Computed values

dissociative electron attachment to gas-phase SnHI yielding SnI⁻ + H was studied in CCSD(T)//ωB97X-D3(BJ) (remark: not checked against measurements), where its thermochemical threshold energy at 0 K equals 0.94 eV.
electron ionization of gaseous GeF2(OH) with neutral loss of GeF2 to leave OH⁺ and 2 free electrons was studied in PBE0-D3(BJ)//ωB97X-D3(BJ) (remark: not checked against measurements), where its thermochemical threshold energy at 0 K equals 14.89 eV.
Within ωB97M-V//ωB97X-D3(BJ), neutral loss of OH on electron ionization of gaseous MgI(OH) (products: MgI⁺ + OH + 2 e⁻) (remark: not checked against measurements) is found to have a thermochemical threshold energy at 0 K of 11.99 eV.
Within PBE0-D3(BJ)//ωB97X-D3(BJ), the gas-phase dissociative ionization e⁻ + Hacnac → CH3NHC(CH)CH3 + CH3CO⁺ + 2 e⁻ (parent molecule: 4-methylamino-3-penten-2-one) is found to have a thermochemical threshold energy at 0 K of 11.68 eV.
dissociative electron attachment to gas-phase SbOF2 yielding SbF2⁻ + O was studied in PBE0-D3(BJ)//ωB97X-D3(BJ) (remark: not checked against measurements), where its thermochemical threshold energy at 0 K equals 1.81 eV.
dissociative electron capture by gaseous CuCl(CO) to give Cu(CO) + Cl⁻ was studied in B2GP-PLYP-D3(BJ)//ωB97X-D3(BJ) (remark: not checked against measurements), where its thermochemical threshold energy at 0 K equals 1.60 eV.
Within CCSD(T)//ωB97X-D3(BJ), the gas-phase dissociative ionization e⁻ + AsH2(tBu) → AsH(tBu)⁺ (rearranged) + H + 2 e⁻ (remark: not checked against measurements) is found to have a thermochemical threshold energy at 0 K of 10.87 eV.
Within CCSD(T)//ωB97X-D3(BJ), the gas-phase dissociative electron attachment e⁻ + AcOMe → OAc + CH3⁻ (parent molecule: methyl acetate) (remark: not checked against measurements) is found to have a thermochemical threshold energy at 0 K of 3.67 eV.